DFT-r2SCAN gives an O atom (neighbours Ga at 1.83 Å (which has 4 O), In at 2.13 Å (5 O), In at 2.13 Å (5 O)) in underdense amorphous InGaZnO4 of density 5.53 g/cm³ (defect-free, melt-quenched sample 4) (remark: not checked against measurements; a learned potential made the glass) an initial-state O 1s binding-energy shift (relative to its element's mean in the defect-free film) of -0.38 eV.